We ran PET-OMat-S (machine-learned potential) on a neutral Si vacancy (site 4 of 4) in NbW3Si8 (space group P4/mmm) (48-atom cell, from the pure elements) and found that its energy of formation is 2.39 eV. When a neutral Zr vacancy (site 2 of 2) in Zr2TiRuN4 (space group P21/m) (32-atom cell, from the pure elements) is calculated with PBEsol, the energy of formation is 3.79 eV.